DFT results

Crystal; Symmetry; Functional; Remark; Alloy formation enthalpy from the F-43m parent compounds InAs and InSb [meV atom⁻¹]
In4Sb3As; P-43m; HSE06 hybrid DFT; doubtful: it includes the strain energy of another functional's geometry; 17.48